Compound; System; Method; Remark; Energy relative to the stoichiometric interface (O₂ reference at 0 K, uncorrected) [eV per O added]
a shorted capacitor of polar (Pca21) Hf0.5Zr0.5O2 (111) between Pt(111) electrodes; 6 cation planes thick, ordered alloy, fcc Pt strained to fit the film, abrupt single-domain model, polarization counted from cubic fluorite, with 1 O added for each outermost cation at its top interface, polarized toward the top interface; PBEsol with a finer k-mesh on r2SCAN+rVV10 geometries; "not checked against measurements; an electrode reconstructed; an energy is sensitive to the k-mesh; an electrode reconstructed in the reference capacitor; includes any change in the interface's reconstruction"; -0.87